Computed values

When a free-standing (011) film of 8 cation layers cut from polar orthorhombic (Pca21) Hf0.5Zr0.5O2 (polar axis c, Hf and Zr in alternate planes, with 5 H2O taken up on each face per 37 Å² cell) is calculated with LDA on r²SCAN+rVV10 geometries (remark: not checked against measurements; some molecules are loosely bound and turn easily; sensitive to the arrangement of H), the vacuum-level shift on going from the negatively to the positively polarised face is -2.59 eV.
When a free-standing (111) film of 2 cation layers cut from polar orthorhombic (Pca21) ZrO2 (polar axis c, with 4 H2O taken up on each face and 1 × (H⁺ taken off on the positive face and H⁺ added on the negative face) per 46 Å² cell) is calculated with r²SCAN on r²SCAN+rVV10 geometries (remark: not checked against measurements; some molecules are loosely bound and turn easily; sensitive to the arrangement of H), the vacuum-level shift on going from the negatively to the positively polarised face is 0.64 eV.
We ran HSE06 on r²SCAN+rVV10 geometries on a polar o-phase (Pca21) HfO2 (001) film with 6 layers of metal ions and vacuum on both sides (polar axis [001], 4 H2O added to each side of the 26 Å² surface cell, positive and negative refer to the as-cut polarization) (remark: not checked against measurements; the film left that phase as it relaxed, and what it became depends on the search; some molecules are loosely bound and turn easily; sensitive to the arrangement of H) and found that its vacuum-level shift on going from the negatively to the positively polarised face is -0.63 eV.